| Formula | Case | Theory | Bond length B-N (at the defect) [Å] | Net spin moment [μB] |
|---|---|---|---|---|
| MgO | B-on-Mg substitution adjacent to a N-on-O substitution, Cs-symmetric defect, net charge 0 | r2SCAN | 1.411 | 0 |